Calculated properties

We ran r2SCAN on a Ga atom (bonded to 4 O; 3.71 Å from the defect) at an O vacancy holding one H (charge +1; as H on metal; the missing O was bonded to 2 In and 1 Zn; nearest metals Zn at 1.9 Å, In at 2.1 Å, In at 2.3 Å, Ga at 3.2 Å and Ga at 3.3 Å) in a-InGaZnO4 cooled at a rate of 270 × 10¹² K/s (remark: such values missed their lab check; a learned potential made the glass) and found that its ⁷¹Ga QCC (C_Q) is 18.9 MHz and its ηQ is 0.86.